Calculated properties

Calculations on gaseous HfCp2(NH2) (name: amidobis(cyclopentadienyl)hafnium) with B2GP-PLYP-D3(BJ)//ωB97X-D3(BJ) (remark: not checked against measurements) yield a vertical ionization energy of 5.27 eV and an adiabatic ionisation potential (AIP) of 5.26 eV.

Calculations on dissociative electron attachment to gas-phase C2F5Br yielding F⁻ and CF3CFBr (parent molecule: bromopentafluoroethane) with B2GP-PLYP-D3(BJ)//ωB97X-D3(BJ) (remark: not checked against measurements) yield a thermodynamic threshold energy at 0 K of 1.47 eV.

Calculations on anatase-phase TiO2 with 2 In substituted for Ti and 1 O atom removed in a cell of 8 formula units (most stable ordering identified (P1), optimized at zero stress, undistorted anatase axes labeled so that a ≤ b, single-domain state at 0 K and fixed strain) with DFT-PBEsol (remark: the same calculation in r2SCAN+rVV10 missed its lab check; the anatase cell is probably only metastable; the anatase cell is partly reconstructed) yield a ΔD/(ε_0 ΔE) along b between E = ±1 MV/cm of 26.1, a field-induced polarization at 1 MV/cm along the b axis, for the stiffer field polarity of 2.18 μC cm⁻², an energy stored per unit volume in a 1 MV/cm field along the stiffer of the ±b directions of 1.07 J/cm³, an induced dipole moment per unit volume at 1 MV/cm along the dielectrically softer sense of b of 2.26 μC cm⁻² and a stored energy density at 1 MV/cm along the b axis for the softer field polarity of 1.13 J/cm³.

With r²SCAN+rVV10, we obtain for one Rh atom on free-standing pristine monolayer 1H-MoS2, at 6% biaxial tension (where it lands) (remark: this method missed its lab check) a perpendicular distance from the mid-plane of the sheet of 2.59 Å.